Calculated properties

Within PBE, an Al dopant on a Si site (site 1 of 3) in orthorhombic barium disilicide [Pnma, orthorhombic] (site fraction 1/16) (remark: doubtful: the moment doesn't fit the electron count, so bands are partly filled on this k-mesh) is found to have a net spin moment of the cell of 0.665 μB and a largest spin moment on one atom of 0.044 μB.
ReVB4 [P-6m2, hexagonal] was studied in MACE-MPA-0 (machine-learned potential), where its volume equals 8.9 Å³ per atom.